First-principles data

Q: What does ωB97M-V/SMD//B3LYP-D4 give for the second transition state in the aqueous cleavage of the Ga-O bond of Ga(OH)2(H2O)-OGa(OH)2(H2O) (a cluster model of Ga2O3) by NH2OH (by its O) (3 further explicit waters, etchant at 1 mol/L, a path on which the metal first binds the new group; at this point: Ga-O breaks)?
A: The WBI of the Ga–O bond to the leaving group is 0.11, the IAO charge on the central Ga atom is 1.34 e and the leaving O atom charge (IAO) is -0.86 e.

Task: estimate the ωB97M-V/SMD//B3LYP-D4 result for the second transition state for Ga–O bond cleavage in GaF$_2$(H$_2$O)-OGa(OH)$_2$(H$_2$O) (Ga$_2$O$_3$ cluster model) by H$_3$PO$_4$ in aqueous solution (3 further explicit waters, etchant at 1 mol/L, a path on which the metal first binds the new group; at this point: Ga-O breaks).
Answer: WBI of the Ga–O bond to the leaving group 0.07, IAO charge on the central Ga atom 1.40 e and leaving O atom charge (IAO) -0.83 e

Q: What does ωB97M-V/SMD//B3LYP-D4 give for the second intermediate in the aqueous cleavage of the Ga-O bond of Ga(OH)2(H2O)-OSn(OH)3 (a cluster model of an oxide of In, Ga, Zn or Sn, such as IGZO or ITO) by HF2⁻ (3 further explicit waters, etchant at 1 mol/L, a path on which the metal first binds the new group; at this point: with the bond whole and a new group other than water on the metal)?
A: The WBI of the Ga–O bond to the leaving group is 0.44, the IAO charge on the central Ga atom is 1.36 e and the leaving O atom charge (IAO) is -0.85 e.